Calculated properties

cubic YHO (space group F-43m)
functional: DFT (r2SCAN)
mass per unit volume: 4.79 g/cm3
formation energy with respect to competing phases: -33 meV atom⁻¹
E_coh per atom: 5.60 eV per atom

KCd(CO3)F (space group P-6m2, no. 187)
functional: DFT (r2SCAN)
mass per unit volume: 3.93 g/cm3
formation energy with respect to competing phases: 25 meV atom⁻¹
E_coh per atom: 4.62 eV per atom

BaInSbO (space group Pmn21, no. 31)
functional: DFT (r2SCAN)
mass per unit volume: 5.66 g/cm3
formation energy with respect to competing phases: -60 meV atom⁻¹
E_coh per atom: 4.04 eV per atom

LiBeSb (space group F-43m, no. 216)
functional: DFT (r2SCAN)
mass per unit volume: 4.50 g/cm3
formation energy with respect to competing phases: -9 meV atom⁻¹
E_coh per atom: 2.98 eV per atom

BaAg2Te2 (space group Pnma, no. 62)
functional: r²SCAN+rVV10
mass per unit volume: 6.80 g/cm3
formation energy with respect to competing phases: -23 meV atom⁻¹
E_coh per atom: 3.63 eV per atom

Pd3V2S8 (space group Pbam)
functional: DFT (r2SCAN)
mass per unit volume: 4.48 g/cm3
formation energy with respect to competing phases: 39 meV atom⁻¹
E_coh per atom: 4.15 eV per atom

LiSbTeO6 (space group P312)
functional: r²SCAN+rVV10
mass per unit volume: 5.45 g/cm3
formation energy with respect to competing phases: 5 meV atom⁻¹
E_coh per atom: 4.16 eV per atom

Nb2AuZn3 (space group R-3m)
functional: DFT (r2SCAN)
mass per unit volume: 10.32 g/cm3
E_coh per atom: 3.64 eV per atom
DOS at the Fermi level: 0.406 per eV per atom

LaAg2 (space group Imma, no. 74)
functional: DFT (r2SCAN)
mass per unit volume: 8.04 g/cm3
formation energy with respect to competing phases: -35 meV atom⁻¹
E_coh per atom: 3.52 eV per atom
DOS at the Fermi level: 0.80 per eV per atom

PdSn2 (space group Cmce, no. 64)
functional: DFT (r2SCAN)
mass per unit volume: 8.71 g/cm3
formation energy with respect to competing phases: 7 meV atom⁻¹
E_coh per atom: 3.87 eV per atom
DOS at the Fermi level: 0.34 per eV per atom

Li4Ti11B6O12 (space group C2/m, no. 12)
functional: DFT (r2SCAN)
mass per unit volume: 4.60 g/cm3
formation energy with respect to competing phases: 26 meV atom⁻¹
E_coh per atom: 6.26 eV per atom
DOS at the Fermi level: 0.21 per eV per atom

KPdH4 (space group Cmmm, no. 65)
functional: r²SCAN+rVV10
mass per unit volume: 3.63 g/cm3
formation energy with respect to competing phases: 107 meV atom⁻¹
E_coh per atom: 2.59 eV per atom
DOS at the Fermi level: 0.06 per eV per atom

CuZrTaS5 (space group Cmc21)
functional: r²SCAN+rVV10
mass per unit volume: 4.83 g/cm3
formation energy with respect to competing phases: 48 meV atom⁻¹
E_coh per atom: 5.43 eV per atom

chalcopyrite zinc tin diarsenide
functional: r²SCAN+rVV10
mass per unit volume: 5.55 g/cm3
formation energy with respect to competing phases: -98 meV atom⁻¹
E_coh per atom: 3.07 eV per atom
experiment: density = 5.53 g/cm³ (298 K, pycnometry)

KIO3 (potassium iodate) (space group R3, no. 146)
functional: DFT (r2SCAN)
mass per unit volume: 4.00 g/cm3
formation energy with respect to competing phases: -95 meV atom⁻¹
E_coh per atom: 3.12 eV per atom
experiment: KIO3 (P1): density = 3.93 g/cm³ (305 K)

CmCl3 (space group P63/m, no. 176)
functional: DFT (r2SCAN)
mass per unit volume: 5.83 g/cm3
formation energy with respect to competing phases: -313 meV atom⁻¹
E_coh per atom: 4.47 eV per atom